Mn4 S3 Se2 (C2/m, monoclinic) by DFT-r2SCAN => mean Bader basin volume (Mn) 11.0 Å³, mean Bader basin volume (Se) 28.4 Å³, mean Bader basin volume (S) 23.3 Å³